1. addition channel of the gas-phase WO₂Cl₂ + HF reaction leading to WO(OH)Cl₂F: r2SCAN-D4//ωB97X-D3(BJ) (remark: not checked against measurements) enthalpy of reaction at 298 K -74.9 kJ/mol
2. homogeneous gas-phase protolytic reaction between BI₂CH₃ and HI producing BI₃ and CH₄: PW6B95-D3(BJ)//ωB97X-D3(BJ) enthalpy of reaction at 298 K -44.3 kJ/mol
3. gas-phase abstraction Ti(N(CH3)2)2Cl2 + Cl → Ti(CH3NCH2)(N(CH3)2)Cl2 + HCl: PW6B95-D3(BJ)//ωB97X-D3(BJ) (remark: the same calculation in ωB97M-V missed its lab check on transition metals' reaction enthalpies) enthalpy of reaction at 298 K -112.1 kJ/mol
4. vapor-phase conversion of Al(CH₃)₂Cl and GeH₄ into AlH(CH₃)Cl and GeH₃CH₃ by exchange of ligands: ωB97M-V//ωB97X-D3(BJ) (remark: not checked against measurements) enthalpy of reaction at 298 K 21.6 kJ/mol, molar Gibbs energy change on reaction at 100 °C and a pressure of 1 bar 17.5 kJ/mol, molar Gibbs energy change on reaction at 200 °C and a pressure of 1 bar 15.9 kJ/mol, molar Gibbs energy change on reaction at 300 °C and a pressure of 1 bar 14.3 kJ/mol, molar Gibbs energy change on reaction at 400 °C and a pressure of 1 bar 12.7 kJ/mol
5. gas-phase reaction Ru(dmpd)2 + Si(OH)(NH2)3 → Ru(OSi(NH2)3)(dmpd) + Hdmpd, second reactant: a molecular model of a silanol on nitride; surface modeled: silicon nitride; Hdmpd: 2,4-dimethyl-1,3-pentadiene, dmpd: 2,4-dimethylpentadienyl: r2SCAN-D4//ωB97X-D3(BJ) (remark: not checked against measurements; the new group bends back onto the metal, which a surface may not allow) enthalpy of reaction at 298 K 81.2 kJ/mol
6. homogeneous gas-phase protolytic reaction between BBrI₂ and HI producing BI₃ and HBr: r2SCAN-D4//ωB97X-D3(BJ) enthalpy of reaction at 298 K 14.6 kJ/mol
7. homogeneous gas-phase protolytic reaction between TiBr₂Cl₂ and HCl producing TiBrCl₃ and HBr: PBE0-D3(BJ)//ωB97X-D3(BJ) (remark: the same calculation in ωB97M-V missed its lab check on transition metals' reaction enthalpies) enthalpy of reaction at 298 K 1.3 kJ/mol
8. vapor-phase conversion of Sc(C₂H₅)₂Br and Zn(C₂H₅)₂ into Sc(C₂H₅)₃ and Zn(C₂H₅)Br by exchange of ligands: r2SCAN-D4//ωB97X-D3(BJ) (remark: not checked against measurements) enthalpy of reaction at 298 K 68.5 kJ/mol
9. the gas-phase ligand exchange Ni(CH2CHCH2)Cp + SiCl4 → NiCpCl + SiCl3CH2CHCH2: ωB97M-V//ωB97X-D3(BJ) (remark: not checked against measurements) enthalpy of reaction at 298 K -7.1 kJ/mol, molar Gibbs energy change on reaction at 100 °C and a pressure of 1 bar -23.3 kJ/mol, molar Gibbs energy change on reaction at 200 °C and a pressure of 1 bar -26.6 kJ/mol, molar Gibbs energy change on reaction at 300 °C and a pressure of 1 bar -29.8 kJ/mol, molar Gibbs energy change on reaction at 400 °C and a pressure of 1 bar -32.7 kJ/mol
10. vapor-phase abstraction reaction of SiH₃N(CH₃)₂ with fluorine atoms producing SiH₂N(CH₃)₂ and HF: PBE0-D3(BJ)//ωB97X-D3(BJ) enthalpy of reaction at 298 K -196.7 kJ/mol
11. gas-phase reaction of RhCl₃ with N₂H₄ giving the oxidative-addition product Rh(NH₂)₂Cl₃: CCSD(T)//ωB97X-D3(BJ) (remark: the same calculation in ωB97M-V missed its lab check on transition metals' reaction enthalpies; a ground state's spin is unsure) enthalpy of reaction at 298 K -178.5 kJ/mol
12. the gas-phase protolysis Rh(EtCp)(cod) + HCl → Rh(cod)Cl + EtCpH, EtCpH: 1-ethylcyclopentadiene, cod: 1,5-cyclooctadiene: PBE0-D3(BJ)//ωB97X-D3(BJ) (remark: the same calculation in ωB97M-V missed its lab check on transition metals' reaction enthalpies) enthalpy of reaction at 298 K 76.9 kJ/mol
13. the gas-phase oxidative addition Co(CH2CHCH2)(CO)2 + CH4 → CoH(CH2CHCH2)(CH3)(CO)2: ωB97M-V//ωB97X-D3(BJ) (remark: this method missed its lab check on transition metals' reaction enthalpies; a species has a lower, rearranged form; the path may end in a higher isomer of the product) enthalpy of reaction at 298 K 106.2 kJ/mol, molar Gibbs energy change on reaction at 100 °C and a pressure of 1 bar 160.4 kJ/mol, molar Gibbs energy change on reaction at 200 °C and a pressure of 1 bar 174.9 kJ/mol, molar Gibbs energy change on reaction at 300 °C and a pressure of 1 bar 189.2 kJ/mol, molar Gibbs energy change on reaction at 400 °C and a pressure of 1 bar 203.2 kJ/mol
14. vapor-phase conversion of MoI₄ and BCl₃ into MoClI₃ and BCl₂I by exchange of ligands: PBE0-D3(BJ)//ωB97X-D3(BJ) (remark: not checked against measurements) enthalpy of reaction at 298 K 36.9 kJ/mol
15. abstraction reaction B(CH₃)₃ + OH → B(CH₂)(CH₃)₂ + H₂O in the gas phase: ωB97M-V//ωB97X-D3(BJ) enthalpy of reaction at 298 K -88.9 kJ/mol, molar Gibbs energy change on reaction at 100 °C and a pressure of 1 bar -94.2 kJ/mol, molar Gibbs energy change on reaction at 200 °C and a pressure of 1 bar -96.2 kJ/mol, molar Gibbs energy change on reaction at 300 °C and a pressure of 1 bar -98.3 kJ/mol, molar Gibbs energy change on reaction at 400 °C and a pressure of 1 bar -100.4 kJ/mol
16. gas-phase abstraction Rh(MeCp)(chd) + H → Rh(cyclo[CH2CHCHCHCHCH])(MeCp) + H2, chd: 1,3-cyclohexadiene: ωB97M-V//ωB97X-D3(BJ) (remark: this method missed its lab check on transition metals' reaction enthalpies) enthalpy of reaction at 298 K -92.9 kJ/mol, molar Gibbs energy change on reaction at 100 °C and a pressure of 1 bar -104.3 kJ/mol, molar Gibbs energy change on reaction at 200 °C and a pressure of 1 bar -107.4 kJ/mol, molar Gibbs energy change on reaction at 300 °C and a pressure of 1 bar -110.6 kJ/mol, molar Gibbs energy change on reaction at 400 °C and a pressure of 1 bar -113.8 kJ/mol